alpha-gallium oxide, point defect As(i) by DD-RSH-CAM → As–O nearest-neighbour bond length for charge +3 1.75 Å, As–O nearest-neighbour bond length for charge +1 1.89 Å, As–O nearest-neighbour bond length for charge -1 1.73 Å
substitutional Si on the Ni site at the NiAl(110)/Ru(0001) coincidence interface, 0.93 nm² of interface per solute atom, supercell with 8:15 surface cells, rotation angle 30°, in-plane strains in Ru of -0.2% and -2.2% by DFT-r2SCAN (remark: not checked against measurements; an idealized interface, with no sites tried inside the Ru) → solute segregation energy to the energetically preferred site from a substitutional site in bulk NiAl (negative if bound) -1.97 eV